| Crystal | Symmetry | System | Functional | Remark | Relaxation energy (charge +1, from the geometry of charge 0) [eV] | Huang Rhys factor (charge +1, from the geometry of charge 0) | Effective phonon energy (charge +1, along the +1/0 configuration coordinate) [meV] | Relaxation energy (charge 0, from the geometry of charge +1) [eV] | Huang Rhys factor (charge 0, from the geometry of charge +1) | Effective phonon energy (charge 0, along the +1/0 configuration coordinate) [meV] |
|---|---|---|---|---|---|---|---|---|---|---|
| monoclinic HfO₂ | P2₁/c, monoclinic | N_O-Ta_Hf associate, on the O site with 4 Hf neighbours at a mean 2.20 Å, net spin 1 μB at charge +1 and 0 μB at charge 0, in a metastable form at charge +1 | HISS | one charge is never the lowest (negative U); such values missed their lab check | 1.31 | 41 | 28 | 1.43 | 40 | 31 |